amorphous ternary oxide containing gallium and zinc in a mole ratio of 1 to 2, O atom (bonded to 1 Ga and 3 Zn; 3.75 Å from the defect) at interstitial H (charge -1; as a hydroxyl; nearest metals Zn at 2.5 Å, Zn at 2.6 Å, Ga at 2.7 Å, Zn at 2.7 Å and Ga at 2.7 Å); r²SCAN (remark: not checked against measurements; a learned potential made the glass; metals trap two of the electrons, and in HSE06 such forms are almost never as stable as charge +1; includes a lasting rearrangement of the glass; without the cell's charged background, about 0.2 eV higher per unit of positive charge; with the core hole its sign may differ); initial-state O 1s binding-energy shift (relative to its element's mean in the defect-free film): 0.14 eV; initial-state O 1s binding-energy shift (relative to the same atom without the defect): -0.16 eV
TaP (space group #109), (100) face, NbAs-type structure, 16.6 Å slab, relaxed in the 1×1 cell, a cut that shares one atomic plane's atoms between the two sides, with Ta and P outermost on both sides, on one of the slab's two faces, for the Ta atom 1.45 Å below the outermost atom; r²SCAN (remark: r2SCAN probably overstates the clean faces' magnetism; the clean faces are a reconstruction, which may need heat to form); outward displacement from the bulk site: 0.02 Å; lateral displacement from the bulk site: 0.00 Å; Bader charge: 1.53 e; shortest Ta-P distance: 2.488 Å
self-standing CeO₂(111) film of 6 cationic layers derived from the bulk Fm-3m fluorite structure, 1×2 cell, bare, 2 La on Ce sites and 1 O vacancy per 102 Å² cell, dopants in the middle layers; r2SCAN+rVV10 (remark: not checked against measurements); mean effective coordination number of La: 7.8; mean bond length of La: 2.468 Å; mean Bader charge of La: 2.15 e; shortest distance from La to La: 3.82 Å; shortest distance from La to O vacancy: 4.49 Å; mean change in the bond vectors far from the dopants: 0.02 Å
reaction Co(acac)3(g) + Si2H6(g) → CoSi2(s) + 3 CH3CCH(g) + 6 CO(g) + 15/2 H2(g), acac: acetylacetonate; ωB97M(2) with measured sublimation enthalpies and rev-vdW-DF2's formation energy of the solid (remark: the same calculation in ωB97M-V missed its lab check); reaction enthalpy at 298 K: 9.79 eV
second transition state in the aqueous oxidation of the Si-Si bond of SiH(OH)-Si on an edge of a ten-atom cage cut from silicon and capped with H, as on a (100) face (a cluster model of silicon) by ClO⁻, 3 further explicit waters, etchant at 1 mol/L, multistep oxidation; at this point: Si-O forms, Si-Si breaks and O-Cl breaks; ωB97M-V/SMD//B3LYP-D4; Si-Si Wiberg bond order (bond to the leaving group): 0.74; intrinsic atomic orbital charge on the central Si: 0.86 e; intrinsic atomic orbital charge on the leaving Si: 0.00 e
short-circuited TiN(111)/Hf₀.₅Zr₀.₅O₂(001)/TiN(111) capacitor with a polar Pca2_1 film and Ti-terminated electrodes, 8 cation planes thick, ordered alloy, rock-salt TiN strained to fit the film, abrupt single-domain model, polarization counted from cubic fluorite, polarized from bottom to top, with one added H atom between cation planes 5 and 6 from the bottom, one per 79 Å², neutral cell; r2SCAN+rVV10 (remark: not checked against measurements; the film became distorted at an interface); distance from the added H to the nearest Zr (after relaxation): 2.20 Å; distance from the added H to the nearest O (after relaxation): 2.13 Å; distance from the added H to the nearest Hf (after relaxation): 2.00 Å
Mo3Si (space group Pm-3n), randomly placed C atoms on Mo sites, 6.2 per 100 lattice sites, or 8% of the Mo sites, atoms at rest, averaged over directions; PBEsol + Kubo-Greenwood (remark: many defects may have changed form on relaxing); residual resistivity: 89.9 μΩ cm; residual resistivity per defect concentration: 14 μΩ cm per % of sites
slab of Ge(110) whose top-layer atoms are each capped with one H, etch step (*Ge)(*GeH)2GeCl + HCl(g) → (*GeH)2GeCl2 + *GeH (HCl breaking the Ge-Ge back bond), simulation box with 1.36 nm² in-plane area; transition-state theory on HSE06-D3(BJ)//r2SCAN+rVV10 with a ωB97M-V cluster correction (remark: r2SCAN+rVV10 missed its lab check on barriers); log10 of the rate of crossing the barrier in s⁻¹ (from the gas at 1 Torr, per free site, 25 °C): -29.7; log10 of the rate of crossing the barrier in s⁻¹ (from the gas at 1 Torr, per free site, 250 °C): -15.4; log10 of the rate of crossing the barrier in s⁻¹ (from the gas at 1 Torr, per free site, 600 °C): -7.6; log10 of the rate constant of crossing the barrier in s⁻¹ (from the adsorbed state, 25 °C): -23.7; log10 of the rate constant of crossing the barrier in s⁻¹ (from the adsorbed state, 250 °C): -8.3
protonolysis channel of the gas-phase TaBr₅ + CH₃CH(CH₃)OH reaction leading to Ta(CH₃CH(CH₃)O)Br₄ + HBr; transition-state theory with Eckart tunneling on r2SCAN-D4//ωB97X-D3(BJ) (remark: the same calculation in ωB97M-V missed its lab check on rates; overstated, as the saddle lies below the reactants); log10 of the rate constant in cm³ molecule⁻¹ s⁻¹ (100 °C, high-pressure limit): -12.4; log10 of the rate constant in cm³ molecule⁻¹ s⁻¹ (200 °C, high-pressure limit): -13.1; log10 of the rate constant in cm³ molecule⁻¹ s⁻¹ (300 °C, high-pressure limit): -13.5; log10 of the rate constant in cm³ molecule⁻¹ s⁻¹ (400 °C, high-pressure limit): -13.7
W(110) (clean surface), surface W atom (bonded to 10 W, and to C and Ru of the adsorbate; 0.1 Å above the adsorbate-free surface's top heavy atom) beside intact adsorbed RuCp2, θ = 0.88 nm⁻²; r2SCAN ΔSCF on r2SCAN+rVV10 geometries (remark: its lab check passed, but had no case like this; partly dissociated, with a bond stretched by over 18%); core-level W 4f7/2 binding energy (from the Fermi level, calibrated to one measured line): 31.32 eV; core-level W 4f7/2 binding-energy shift (relative to the substrate's own line): -0.07 eV; initial-state part of the W 4f7/2 shift (relative to the substrate's own line): 0.10 eV; final-state (screening) part of the W 4f7/2 shift (relative to the substrate's own line): -0.17 eV
non-crystalline In–Ga–Zn oxide with [In]:[Ga]:[Zn] = 10:1:1, In atom (bonded to 6 O; to 5 O without the defect; 2.98 Å from the defect) at an O vacancy holding two H (charge +2; as one H on metal and a hydroxyl; the missing O was bonded to 3 In and 1 Ga; nearest metals Ga at 1.8 Å, In at 2.2 Å, In at 2.5 Å, In at 2.8 Å and In at 3.6 Å); HSE06 on r2SCAN geometries (remark: such values missed their lab check, which had only other elements; a learned potential made the glass; includes a lasting rearrangement of the glass; the sign means little, as η is near 1); quadrupole coupling C_Q of ¹¹⁵In: -213 MHz
TiSi (space group #62), rhodium replacing titanium, chemical potentials bounded by the elemental phases or spontaneous vacancy formation, competing compounds not considered; RPBE on r2SCAN geometries (remark: not checked against measurements); solution energy (Ti-rich, Rh from bulk Rh): 1.24 eV; solution energy (Si-rich, Rh from bulk Rh): -0.24 eV